First-principles data

PW91 run on trigonal Co7GeSi (space group P3m1, No. 156), at 9 GPa finished: D(E) averaged from about 0.2 eV below to about 0.2 eV above EF = 1.059 states/eV per atom, spin polarization ratio near the Fermi energy = -57.53 %, largest atomic spin magnetic moment = 1.532 Bohr magnetons
LDA run on HfZrNi2Si4 (space group Pm) (remark: doubtful: it includes the strain energy of another functional's geometry) finished: formation energy from the elements = -0.71 eV atom⁻¹